{"compound": "P42/nmc tetragonal HfO2:(La,H), La on 6.25% of cation sites, H on 3.12% of anion sites", "system": "cell and ions relaxed to zero stress, single Hf30La2O62H2 SQS cell", "method": "r²SCAN+rVV10", "remark": "the tetragonal cell is distorted, and is tetragonal only on average", "mean atomic charge of La from Bader analysis [e]": 2.15, "mean atomic charge of Hf from Bader analysis [e]": 2.73, "mean atomic charge of O from Bader analysis [e]": -1.37, "mean atomic charge of H from Bader analysis [e]": -0.61}
{"compound": "polar orthorhombic (Pca21) Hf0.5Zr0.5O2 with La on 6.25% of the cation sites and H on 3.12% of the anion sites", "system": "stress-free, one quasi-random Hf15Zr15La2O62H2 cell", "method": "r²SCAN+rVV10", "mean atomic charge of La from Bader analysis [e]": 2.12, "mean atomic charge of Hf from Bader analysis [e]": 2.72, "mean atomic charge of Zr from Bader analysis [e]": 2.68, "mean atomic charge of O from Bader analysis [e]": -1.36, "mean atomic charge of H from Bader analysis [e]": -0.63}